Computed values

Calculations on the BaCP2 (10-10) surface (No. 166) (6.0 Å thin film) with DFT (PBE) (remark: doubtful: it includes the strain energy of another functional's geometry) yield a surface formation energy of 0.17 J m⁻².
With PBE+D3(BJ), we obtain for a nanosheet of bismuth telluride (Bi2Te3) (No. 166) (layer count 1) an IP of 5.37 eV. In the lab, Bi2Te3 (R-3m) shows an ionisation energy of 5.3 eV (photoemission threshold).
Calculations on a silicon atom occupying a gallium lattice site (Si_Ga) in Ni2GaAl (No. 123) (with 25% silicon) with DFT (PBE) yield a unit-cell parameter a of 4.015 Å, a cell parameter along the c axis of 3.005 Å, a mean distance between the dopant and its 8 nearest neighbours of 2.397 Å and a change in average atomic volume of -1.162 %.
With DFT (PBE), we obtain for La3Rh3SnSb2 (Amm2) a DOS near EF (about ±0.4 eV) of 0.414 states/eV per atom and a ΔE_mix vs. P-62m LaRhSn and P-62m LaRhSb of -18.39 meV per atom.
With hybrid DFT (HSE06), we obtain for the MgTe3 (100) surface (No. 113) (7.8 Å thin film) (remark: doubtful: the cells may differ in a second way, such as a distortion that only some of them made, so their differences needn't come from the stated change) a calculated minimum direct energy gap of 1.303 eV.
With DFT-LDA, we obtain for In3Al2P4As (R3m) a unit-cell parameter a of 4.040 Å, a cell parameter along the c axis of 49.55 Å, a volumetric mass density of 4.249 g/cm³, a mean NN distance of 2.431 Å and a shortest interatomic distance of 2.345 Å.
With rVV10, we obtain for Bi substituting for Te (site 2 of 4) in WMo3Se4Te4 (P3m1) (1 in 12) (remark: doubtful) a total magnetization of the cell of 0.366 μ_B and a largest atomic spin magnetic moment of 0.054 μ_B.
Calculations on a neutral sulfur vacancy (V_S) (site 2 of 2) in Pb3S2Se (No. 164) (36 atoms per supercell, pure elements as reference) with SevenNet-0 (machine-learned potential) yield a ΔEf of 1.31 eV.
Calculations on a neutral hafnium vacancy (V_Hf) (site 1 of 3) in Hf5CN4 (No. 166) (30 atoms/cell) with DFT (PBEsol) (remark: doubtful) yield a DOS near EF (about ±0.4 eV) of 0.220 states/eV per atom.
With DFT (PBE), we obtain for Zn5S2Se3 (No. 119) a unit-cell parameter a of 3.970 Å, a cell parameter along the c axis of 28.04 Å, a volumetric mass density of 4.718 g/cm³, a mean NN distance of 2.414 Å and a shortest interatomic distance of 2.380 Å.
Calculations on the WC-type molybdenum phosphide (11-20) surface (8.0 Å thin film) with DFT (PBE) yield a WF of 4.55 eV.
With DFT (PBE), we obtain for the beta-nickel diarsenide (100) surface (7.0 Å thin film) a WF of 4.78 eV.
With DFT (r2SCAN), we obtain for the (11-20) surface of SiSn (P3m1) (6.4 Å film, hydrogen-capped) (remark: doubtful: it includes the strain energy of another functional's geometry) a surface formation energy with respect to the bulk and H2 molecules of 0.297 J m⁻².
Calculations on Fe3W (No. 225) with SCAN yield a DOS near EF (about ±0.4 eV) of 0.584 states/eV per atom, a spin polarization near the Fermi level of 26.44 % and a largest atomic spin magnetic moment of 2.799 μ_B.
With r2SCAN+rVV10, we obtain for the B2 CoGa (110) surface (No. 221) (12.2 Å thin film) a DOS near EF (about ±0.2 eV) of 0.552 states/eV per atom.
With DFT (r2SCAN), we obtain for the PdPtSn8 (100) surface (No. 21) (6.4 Å thin film) a calculated VBM–CBM gap of 0.00 eV.